{"formula": "ligand exchange [WO2(OH)2(H2O)2] + C3H6O3 → [WO(C3H4O3)(OH)2(H2O)] + 2 H2O in water", "case": "ligand, in any protonation state: L-lactate", "xc": "DLPNO-CCSD(T)/CBS//B3LYP-D4 plus ωB97M-V/SMD solvation with no outer waters", "remark": "not checked against measurements, and ωB97M-V/SMD's mean absolute error on binding constants is 8.1 log units", "log Keq at 25 °C": 2.4}
{"formula": "reaction between neutral C2H2O4 and the [VO2(H2O)4]⁺ cation in water that yields [VO(C2HO4)(OH)(H2O)2]⁺ and releases 2 H2O", "case": "ligand, in any protonation state: oxalate", "xc": "PBE0-D3(BJ)/SMD//B3LYP-D4 with 12 explicit outer waters", "remark": "not checked against measurements, and ωB97M-V/SMD's mean absolute error on binding constants is 1.8 log units; a species often fell apart among outer waters", "log Keq at 25 °C": -0.7}
{"formula": "reaction [B(OH)3] + H4SiO4 ⇌ [B(H3SiO4)(OH)2] + H2O in aqueous solution", "case": "ligand, in any protonation state: silicate", "xc": "ωB97M-V/SMD//B3LYP-D4 with no outer waters", "remark": "not checked against measurements, and ωB97M-V/SMD's mean absolute error on binding constants is 8.1 log units", "log Keq at 25 °C": -1.6, "standard Gibbs free energy of reaction at 25 °C [kJ mol⁻¹]": 8.9}
{"formula": "ligand exchange [TaO(OH)3(H2O)2] + C4H6O5 → [Ta(C4H4O5)(OH)3(H2O)] + 2 H2O in water", "case": "ligand, in any protonation state: L-malate", "xc": "r2SCAN-D4/SMD//B3LYP-D4 with 12 explicit outer waters", "remark": "not checked against measurements, and ωB97M-V/SMD's mean absolute error on binding constants is 1.8 log units", "log Keq at 25 °C": 5.1}
{"formula": "complex formation equilibrium C4H6O6 + [TiO(H2O)5]²⁺ ⇌ [TiO(C4H6O6)(H2O)4]²⁺ + H2O in aqueous medium", "case": "ligand, in any protonation state: L-tartrate", "xc": "r2SCAN-D4/SMD//B3LYP-D4 with 12 explicit outer waters", "remark": "not checked against measurements, and ωB97M-V/SMD's mean absolute error on binding constants is 1.8 log units", "log Keq at 25 °C": 0.8}
{"formula": "the aqueous equilibrium [VO(OH)3] + C3H4O4 ⇌ [VO(C3H2O4)(OH)(H2O)2]", "case": "ligand, in any protonation state: malonate", "xc": "PBE0-D3(BJ)/SMD//B3LYP-D4 with no outer waters", "remark": "not checked against measurements, and ωB97M-V/SMD's mean absolute error on binding constants is 8.1 log units", "log Keq at 25 °C": -5.4}
{"formula": "ligand-exchange equilibrium [BF3(OH)]⁻ + HF ⇌ [BF4]⁻ + H2O in water", "xc": "r2SCAN-D4/SMD//B3LYP-D4 with 12 explicit outer waters", "remark": "not checked against measurements, and ωB97M-V/SMD's mean absolute error on binding constants is 1.8 log units", "log Keq at 25 °C": 1.8}
{"formula": "aqueous equilibrium [WO3(OH)]⁻ + H3PO4 + H2O ⇌ [WO2(HPO4)(OH)(H2O)2]⁻", "case": "ligand, in any protonation state: phosphate", "xc": "ωB97M-V/C-PCM//B3LYP-D4 with no outer waters", "remark": "not checked against measurements, and ωB97M-V/SMD's mean absolute error on binding constants is 8.1 log units", "log Keq at 25 °C": 5.6}
{"formula": "reaction [Zr(OH)4(H2O)2] + C3H6O3 ⇌ [Zr(C3H4O3)(OH)2(H2O)3] + H2O in aqueous solution", "case": "ligand, in any protonation state: L-lactate", "xc": "r2SCAN-D4/SMD//B3LYP-D4 with no outer waters", "remark": "not checked against measurements, and ωB97M-V/SMD's mean absolute error on binding constants is 8.1 log units", "log Keq at 25 °C": 5.8}
{"formula": "reaction [MoO2(OH)2(H2O)] + C4H6O5 ⇌ [MoO2(C4H4O5)(H2O)2] + H2O in aqueous solution", "case": "ligand, in any protonation state: L-malate", "xc": "ωB97M-V/SMD//B3LYP-D4 with 12 explicit outer waters plus a DLPNO-CCSD(T) correction found without them", "remark": "not checked against measurements, and ωB97M-V/SMD's mean absolute error on binding constants is 1.8 log units", "log Keq at 25 °C": 6.0}
{"formula": "the aqueous equilibrium [TeO(OH)5]⁻ + HF ⇌ [TeOF(OH)4]⁻ + H2O", "xc": "PBE0-D3(BJ)/SMD//B3LYP-D4 with no outer waters", "remark": "not checked against measurements, and ωB97M-V/SMD's mean absolute error on binding constants is 8.1 log units", "log Keq at 25 °C": 7.0}
{"formula": "ligand-exchange equilibrium [NbF5(OH)]⁻ + HF ⇌ [NbF6]⁻ + H2O in water", "xc": "r2SCAN-D4/SMD//B3LYP-D4 with no outer waters", "remark": "not checked against measurements, and ωB97M-V/SMD's mean absolute error on binding constants is 8.1 log units", "log Keq at 25 °C": 7.7}
{"formula": "the aqueous equilibrium [TaCl(OH)4(H2O)] + Cl⁻ + H⁺ ⇌ [TaCl2(OH)3(H2O)] + H2O", "xc": "ωB97M-V/SMD//B3LYP-D4 with 12 explicit outer waters", "remark": "not checked against measurements, and ωB97M-V/SMD's mean absolute error on binding constants is 1.8 log units", "log Keq at 25 °C": -4.3, "standard Gibbs free energy of reaction at 25 °C [kJ mol⁻¹]": 24.8}
{"formula": "aqueous equilibrium [MoO3(OH)]⁻ + C3H4O4 ⇌ [MoO2(C3H2O4)(OH)(H2O)]⁻", "case": "ligand, in any protonation state: malonate", "xc": "r2SCAN-D4/SMD//B3LYP-D4 with no outer waters", "remark": "not checked against measurements, and ωB97M-V/SMD's mean absolute error on binding constants is 8.1 log units", "log Keq at 25 °C": 1.8}
{"formula": "the aqueous equilibrium [WO4]²⁻ + C4H6O6 ⇌ [WO2(C4H3O6)(OH)(H2O)]²⁻", "case": "ligand, in any protonation state: L-tartrate", "xc": "r2SCAN-D4/SMD//B3LYP-D4 with no outer waters", "remark": "not checked against measurements, and ωB97M-V/SMD's mean absolute error on binding constants is 8.1 log units", "log Keq at 25 °C": 14.4}
{"formula": "ligand-exchange equilibrium [CrO3(OH)]⁻ + H2O2 ⇌ [CrO2(O2)(OH)]⁻ + H2O in water", "case": "ligand, in any protonation state: peroxide", "xc": "ωB97M-V/SMD//B3LYP-D4 with 12 explicit outer waters", "remark": "not checked against measurements, and ωB97M-V/SMD's mean absolute error on binding constants is 1.8 log units", "log Keq at 25 °C": 2.3, "standard Gibbs free energy of reaction at 25 °C [kJ mol⁻¹]": -12.8}